Computed values

rhombohedral Bi in R-3m, (10-11) surface, 7.6 Å film by LDA (VWN) (remark: doubtful) → density of states within about 0.2 eV of the Fermi energy 0.192 states/eV per atom